Calculated properties

Crystal, Space group, System, Theory, net magnetization [μB/atom]
OsRb3S4, "I4/mmm, tetragonal", -, PBEsol+SOC, 0.04
Ca2LuRuO6, C2/m, -, r2SCAN meta-GGA, 0.30
AsOSiV, "Pmma, orthorhombic", -, MS-B86bl, 0.42
CaMn2P2, "I4/mmm, tetragonal", ferromagnetic order, DFT (PBEsol), 0.41